* Sb2Fe2Ga2O9 (Pbam): PBE+U ΔEf -1.91 eV per atom